Computed values

| crystal | space group | method | density [g/cm³] | energy above competing phases [meV/atom] |
|---|---|---|---|---|
| CuMgO2 | Cmme | r2SCAN+U+rVV10 | 5.32 | 24 |